Computed values

BLYP predicts that Ti$_2$PtAl$_3$ (space group P3m1, no. 156) has a formation energy of -0.36 eV per atom.

r2SCAN+D3(BJ)-ATM predicts that ordered LiZn$_{0.5}$Cd$_{0.5}$InSe$_3$ (space group P1, no. 1) has a formation energy of -0.95 eV per atom.

vdW-DF3-opt2 predicts that NbPt$_2$S$_3$Se$_3$ (space group Cm, no. 8) (remark: doubtful: it includes the strain energy of another functional's geometry) has a formation energy of -0.55 eV per atom.

r2SCAN meta-GGA gives Hf$_2$PdAu (space group Fm$\bar{3}$m, no. 225) a formation energy of -0.51 eV per atom.

MACE-MPA-0+D3(BJ) (machine-learned potential) predicts that Ba$_4$Tl$_3$InBi$_4$ (space group Cm, no. 8) has a formation energy of -0.56 eV per atom.

HSE06 hybrid DFT predicts that MgTi2Pd3 (space group P4/mmm) has a formation energy of -0.65 eV per atom.

r2SCAN meta-GGA predicts that ordered Hg$_{0.25}$Zn$_{0.75}$S$_{0.25}$Se$_{0.75}$ (space group Cm, no. 8) has a formation energy of -0.71 eV per atom.

vdW-DF-cx gives ordered Ta$_3$Te$_{1.5}$S$_{0.5}$ (space group Amm2, no. 38) (remark: doubtful: it includes the strain energy of another functional's geometry) a formation energy of -0.33 eV per atom.

PET-OMat-S+D3(BJ) (machine-learned potential) predicts that ordered Hf$_{0.5}$Zr$_{0.5}$PtS$_4$ (space group C2/m, no. 12) has a formation energy of -1.08 eV per atom.

rSCAN predicts that YTa$_2$Si$_2$C (space group P4/mmm, no. 123) has a formation energy of -0.62 eV per atom.

DFT (PBEsol) predicts that ordered Sn$_{0.5}$Ge$_{0.5}$Se$_{0.5}$Te$_{0.5}$ (space group R3m, no. 160) has a formation energy of -0.26 eV per atom.

rev-vdW-DF2 gives MgYCu$_2$Ga$_2$ (space group P$\bar{3}$m1, no. 164) a formation energy of -0.41 eV per atom.

vdW-DF-cx predicts that Lu$_2$SbTe (space group R3m, no. 160) has a formation energy of -1.07 eV per atom.

r2SCAN+rVV10 predicts that ordered CsK$_{0.5}$Rb$_{0.5}$Se (space group P$\bar{4}$m2, no. 115) has a formation energy of -1.26 eV per atom.

SevenNet-0 (machine-learned potential) gives LaIrP (space group P6$_3$/mmc, no. 194) a formation energy of -1.18 eV per atom.

DFT (PBEsol) gives ordered Hg$_{0.375}$Mg$_{0.625}$S$_{0.625}$Se$_{0.375}$ (space group P3m1, no. 156) a formation energy of -0.91 eV per atom.